Relaxed structures from a DFT study of Mn substituting for Al at the Σ7 (321)[-111] symmetric tilt grain boundary in CsCl-type NiAl

They can include metastable forms and reference structures, such as a clean host or a free molecule. Learned potentials proposed many of the starting structures, and made any amorphous part.

A bicrystal and its third vector (Al101MnNi102, net moment 4.6 μB), relaxed in r2SCAN:
204
Lattice="8.267 -6.1864 0.0021 6.6136 6.1864 -0.0046 -0.0044 -0.0149 26.4966" pbc="T T T"
Ni 4.89 -1.066 0.625
Ni 9.85 -1.065 0.623
Al 2.415 -1.022 0.628
Al 7.375 -1.023 0.629
Al 12.336 -1.022 0.627
Ni 6.543 5.122 0.623
Al 7.397 -4.944 1.096
Al 4.091 1.242 1.087
Al 9.051 1.24 1.082
Ni 1.607 1.285 1.192
Ni 6.568 1.286 1.194
Ni 11.527 1.285 1.193
Ni 6.432 -2.78 2.08
Ni 11.393 -2.781 2.078
Al 3.996 -2.745 2.142
Al 8.958 -2.744 2.146
Al 5.65 3.442 2.141
Ni 8.086 3.404 2.071
Al 0.766 -0.502 2.804
Ni 3.262 -0.473 2.78
Al 5.726 -0.501 2.803
Ni 8.223 -0.471 2.782
Al 10.686 -0.503 2.801
Ni 13.182 -0.474 2.781
Ni 8.142 -4.511 3.535
Ni 4.837 1.675 3.529
Ni 9.796 1.674 3.526
Al 2.368 1.67 3.557
Al 7.33 1.671 3.558
Al 12.289 1.67 3.557
Al 7.342 -2.287 4.326
Al 12.303 -2.289 4.326
Al 8.994 3.897 4.32
Ni 4.875 -2.295 4.367
Ni 9.837 -2.297 4.371
Ni 6.53 3.891 4.366
Ni 1.573 -0.085 5.08
Al 4.05 -0.082 5.096
Ni 6.534 -0.082 5.079
Al 9.012 -0.08 5.099
Ni 11.496 -0.085 5.075
Al 13.972 -0.082 5.097
Ni 6.525 -4.06 5.861
Al 9.001 -4.076 5.868
Ni 3.217 2.125 5.858
Al 5.694 2.115 5.864
Ni 8.176 2.127 5.863
Al 10.654 2.11 5.861
Ni 3.246 -1.874 6.614
Al 5.717 -1.851 6.639
Ni 8.207 -1.868 6.617
Al 10.678 -1.848 6.644
Ni 4.9 4.322 6.62
Al 7.369 4.336 6.642
Al 2.366 0.354 7.349
Al 7.327 0.357 7.349
Al 12.285 0.357 7.347
Ni 8.141 -5.849 7.411
Ni 4.832 0.343 7.396
Ni 9.791 0.345 7.406
Al 4.044 2.563 8.138
Ni 4.873 -3.588 8.195
Al 7.357 -3.623 8.151
Ni 9.834 -3.583 8.2
Ni 6.526 2.604 8.199
Al 9.007 2.562 8.153
Ni 6.611 -1.425 8.91
Ni 11.567 -1.422 8.919
Ni 8.262 4.763 8.915
Al 4.086 -1.394 8.967
Al 9.051 -1.391 8.984
Al 5.728 4.801 9.003
Al 8.967 -5.456 9.641
Al 5.66 0.716 9.632
Al 10.625 0.723 9.643
Ni 3.126 0.792 9.596
Ni 8.079 0.788 9.601
Ni 13.04 0.809 9.585
Ni 8.229 -3.156 10.421
Ni 4.911 2.967 10.382
Ni 9.871 3.035 10.412
Al 5.74 -3.048 10.489
Al 10.719 -3.041 10.504
Al 7.382 3.153 10.508
Al 2.517 -1.018 11.41
Al 7.466 -1.02 11.419
Mn 12.488 -1.014 11.501
Al 7.382 -4.995 11.719
Al 4.076 1.187 11.73
Ni 6.562 1.247 11.727
Al 9.029 1.208 11.723
Ni 1.614 1.261 11.727
Ni 11.51 1.28 11.727
Ni 10.013 -0.957 11.835
Ni 5.079 -0.958 11.902
Ni 6.802 5.265 12.028
Al 5.738 3.239 12.749
Ni 6.624 -2.979 12.804
Ni 11.563 -3.025 12.834
Al 4.092 -2.941 12.775
Al 9.047 -2.946 12.769
Ni 8.283 3.202 12.822
Ni 8.322 -5.132 13.872
Al 2.525 0.983 13.87
Ni 5.017 1.048 13.872
Al 7.491 1.002 13.87
Al 12.454 0.985 13.852
Ni 9.975 1.051 13.861
Al 10.774 -1.253 14.323
Al 5.816 -1.259 14.352
Ni 13.247 -1.316 14.425
Al 7.47 4.919 14.39
Ni 3.339 -1.31 14.466
Ni 8.295 -1.305 14.461
Ni 6.776 -3.436 15.321
Ni 3.469 2.752 15.332
Ni 8.431 2.754 15.335
Al 9.217 -3.462 15.385
Al 5.904 2.722 15.386
Al 10.867 2.72 15.387
Ni 1.684 0.456 16.037
Ni 6.645 0.454 16.029
Al 9.141 0.48 16.046
Ni 11.605 0.455 16.021
Al 14.096 0.478 16.044
Al 4.18 0.48 16.052
Al 2.573 -1.693 16.821
Ni 5.069 -1.7 16.785
Al 7.534 -1.696 16.811
Ni 10.028 -1.695 16.775
Al 12.492 -1.691 16.804
Ni 6.712 4.488 16.787
Al 5.869 -3.921 17.574
Ni 8.334 -3.915 17.616
Al 2.561 2.269 17.575
Ni 5.028 2.276 17.616
Al 7.521 2.266 17.575
Ni 9.987 2.273 17.617
Al 0.89 0.058 18.347
Ni 3.368 0.065 18.329
Al 5.851 0.059 18.344
Ni 8.327 0.062 18.323
Al 10.812 0.059 18.34
Ni 13.288 0.062 18.323
Al 4.209 -2.134 19.118
Ni 6.685 -2.149 19.112
Al 9.168 -2.134 19.115
Ni 11.644 -2.147 19.112
Ni 8.338 4.036 19.117
Al 5.86 4.053 19.117
Al 7.493 -4.36 19.891
Ni 9.963 -4.338 19.864
Al 4.186 1.829 19.89
Ni 6.657 1.846 19.863
Al 9.146 1.825 19.889
Ni 11.617 1.846 19.858
Al 2.577 -0.377 20.607
Al 7.537 -0.379 20.604
Al 12.497 -0.378 20.602
Ni 5.07 -0.365 20.657
Ni 10.031 -0.368 20.654
Ni 6.725 5.82 20.657
Al 5.858 -2.585 21.403
Ni 8.338 -2.626 21.447
Al 10.818 -2.584 21.403
Ni 5.032 3.562 21.446
Al 7.511 3.601 21.404
Ni 9.991 3.562 21.442
Ni 6.602 -4.785 22.166
Al 9.123 -4.816 22.223
Ni 3.296 1.401 22.168
Al 5.816 1.368 22.223
Ni 8.256 1.399 22.167
Al 10.776 1.369 22.221
Ni 1.826 -0.804 22.859
Al 4.248 -0.757 22.89
Ni 6.787 -0.808 22.857
Al 9.208 -0.757 22.889
Ni 11.747 -0.805 22.856
Al 5.9 5.433 22.888
Al 7.472 -3.155 23.743
Ni 4.987 -3.056 23.669
Ni 9.947 -3.055 23.668
Al 4.163 3.034 23.739
Al 9.124 3.036 23.735
Ni 6.639 3.132 23.667
Al 2.433 0.993 24.673
Al 7.393 0.992 24.67
Al 12.358 0.992 24.669
Ni 3.342 -1.276 24.983
Ni 8.302 -1.275 24.983
Ni 13.262 -1.277 24.982
Al 5.829 -1.229 24.981
Al 10.79 -1.228 24.98
Al 7.482 4.958 24.978
Ni 8.137 -5.262 25.142
Ni 4.829 0.926 25.123
Ni 9.791 0.928 25.107
Al 9.115 -3.269 26.017
Ni 3.28 2.947 26.047
Al 5.809 2.916 26.015
Ni 8.241 2.946 26.043
Al 10.768 2.914 26.012
Ni 6.586 -3.24 26.052

A bicrystal and its third vector (Al33MnNi34, net moment 4.6 μB), relaxed in r2SCAN:
68
Lattice="4.9602 0 -0.0022 1.6534 6.1864 -0.0097 -0.0117 -0.0386 26.5113" pbc="T T T"
Ni 1.586 5.123 0.62
Al 4.071 5.165 0.623
Al 4.094 1.243 1.086
Ni 1.61 1.287 1.192
Ni 3.129 3.406 2.073
Al 5.654 3.444 2.14
Al 2.423 5.686 2.799
Ni 4.919 5.716 2.775
Ni 4.839 1.677 3.527
Al 2.371 1.672 3.556
Al 4.039 3.901 4.322
Ni 1.573 3.894 4.368
Ni 3.228 6.106 5.076
Al 5.707 6.108 5.094
Al 0.739 2.115 5.865
Ni 3.22 2.13 5.854
Al 2.415 4.338 6.642
Ni 4.908 4.32 6.619
Al 2.373 0.361 7.347
Ni 4.841 0.339 7.405
Al 4.054 2.565 8.137
Ni 1.576 2.605 8.205
Ni 3.309 4.766 8.902
Al 5.732 4.801 9
Al 0.719 0.704 9.648
Ni 3.134 0.824 9.581
Ni 4.917 2.968 10.379
Al 2.448 3.186 10.525
Mn 4.239 5.164 11.484
Al 4.078 1.18 11.718
Ni 1.61 1.285 11.724
Ni 1.837 5.252 12.035
Al 5.732 3.229 12.759
Ni 3.305 3.147 12.861
Al 2.52 0.924 13.854
Ni 5.008 1.018 13.872
Al 2.501 4.884 14.401
Ni 4.971 4.825 14.45
Ni 3.453 2.694 15.345
Al 0.935 2.676 15.387
Ni 1.675 0.42 16.043
Al 4.167 0.43 16.052
Ni 1.741 4.439 16.796
Al 4.21 4.447 16.815
Al 2.547 2.22 17.587
Ni 5.013 2.226 17.624
Ni 3.353 0.015 18.334
Al 0.876 0.012 18.354
Ni 3.361 3.991 19.121
Al 5.844 4.005 19.126
Ni 1.681 1.8 19.875
Al 4.171 1.781 19.9
Al 4.214 5.761 20.612
Ni 1.748 5.774 20.665
Al 2.537 3.557 21.413
Ni 5.018 3.517 21.456
Al 0.839 1.323 22.235
Ni 3.278 1.355 22.175
Ni 3.467 5.336 22.868
Al 5.887 5.386 22.899
Al 4.151 2.986 23.75
Ni 1.667 3.084 23.678
Al 2.423 0.945 24.683
Al 2.51 4.911 24.991
Ni 4.982 4.863 24.992
Ni 4.819 0.88 25.138
Al 0.837 2.87 26.029
Ni 3.269 2.899 26.058
